Calculated properties

[DFT-r2SCAN] Ca2 In1 O6 W1 (Fm3̄m), at a pressure of 2 GPa: lattice parameter a = 8.036 Å, density = 6.076 g/cc, average distance from each atom to its closest neighbor = 2.133 Å, minimum first-shell coordination distance d_min of O = 1.939 Å, largest O–ligand distance in the first coordination shell = 2.080 Å, volume change = -1.122 %
[DFT-PBEsol] Ge1 Nb1 O4 (I4̄), same cell size and shape as VGeO₄: theoretical band-gap energy = 0.0 eV